Calculated properties

Te₄Ti₅ in I4/m, Tiᵢ× defect, supercell of 27 atoms by PBE => largest displacement magnitude among host-lattice atoms 0.262 angstrom
zirconium oxide in P4₂/nmc, Liᵢ× defect, supercell of 24 atoms by LDA => largest displacement magnitude among host-lattice atoms 0.235 angstrom
GeSiO4 in Cmmm, neutral Li interstitial, under -1.5% of biaxial strain in the (001) plane ({001} on the underlying tetragonal axes), 24-atom cell by PBEsol => largest displacement magnitude among host-lattice atoms 0.176 angstrom
trizirconium tetranitride in I4₁/amd, Fᵢ× defect, supercell of 28 atoms by PBE => largest displacement magnitude among host-lattice atoms 2.150 angstrom
NiO in R-3m, neutral H interstitial, 28-atom cell by PBE => largest displacement magnitude among host-lattice atoms 0.267 angstrom
Sc2TiSiO7 in Cm, neutral O interstitial, 33-atom cell by PBE => largest displacement magnitude among host-lattice atoms 0.887 angstrom
AlInN₃Y in P3m1, Alᵢ× defect, supercell of 24 atoms by PBE => largest displacement magnitude among host-lattice atoms 0.590 angstrom
Cd₂HgS₂Se in Cm, Liᵢ× defect, supercell of 36 atoms by LDA => largest displacement magnitude among host-lattice atoms 0.162 angstrom
CGe₅Si₅Sn in Pm, Cuᵢ× defect, supercell of 24 atoms by PBEsol => largest displacement magnitude among host-lattice atoms 1.479 angstrom
C₂GeSi₂Sn in P3m1, Cuᵢ× defect, supercell of 24 atoms by PBEsol => largest displacement magnitude among host-lattice atoms 0.961 angstrom
ilmenite-type manganese metastannate in R3̄, Mnᵢ× defect, supercell of 40 atoms by PBE => largest displacement magnitude among host-lattice atoms 0.667 angstrom
4H-germanium, Geᵢ× defect, supercell of 32 atoms by PBE => largest displacement magnitude among host-lattice atoms 0.166 angstrom
Al₃As₄In₂Sb in Cm, Sbᵢ× defect, supercell of 30 atoms by PBE => largest displacement magnitude among host-lattice atoms 1.617 angstrom
L12 FeNi₃ in Pm3̄m, Hᵢ× defect, supercell of 32 atoms by PBE => largest displacement magnitude among host-lattice atoms 0.030 angstrom
Co₃NiSi₈ in Cmmm, Bᵢ× defect, supercell of 24 atoms by PBE => largest displacement magnitude among host-lattice atoms 1.676 angstrom
N₂TaW in Pmm2, Hᵢ× defect, supercell of 24 atoms by r2SCAN => largest displacement magnitude among host-lattice atoms 0.074 angstrom
CN₂Nb₂Ti in I4mm, Nᵢ× defect, supercell of 30 atoms by PBE => largest displacement magnitude among host-lattice atoms 0.443 angstrom
zinc(II) selenide in I4̄m2, Oᵢ× defect, 32-atom simulation cell, +1.2% equibiaxial strain parallel to (001) by PBEsol => largest displacement magnitude among host-lattice atoms 0.768 angstrom
CNZr₂ in P4/mmm, Nᵢ× defect, supercell of 32 atoms by PBE => largest displacement magnitude among host-lattice atoms 0.213 angstrom
AlGa₄Sb₅ in Cm, Hᵢ× defect, supercell of 30 atoms by PBE => largest displacement magnitude among host-lattice atoms 0.537 angstrom
rock salt magnesia, Oᵢ× defect, supercell of 54 atoms by PBEsol => largest displacement magnitude among host-lattice atoms 0.698 angstrom
S₃SnTeTi in P3m1, Teᵢ× defect, supercell of 24 atoms by PBE+D3(BJ) => largest displacement magnitude among host-lattice atoms 0.427 angstrom
dilithium chromate in Cmcm, Liᵢ× defect, supercell of 28 atoms by PBEsol => largest displacement magnitude among host-lattice atoms 1.153 angstrom
TaNbN2 in P-3m1, neutral B interstitial, under +1.2% of biaxial strain in the (0001) plane, 32-atom cell by PBE => largest displacement magnitude among host-lattice atoms 1.532 angstrom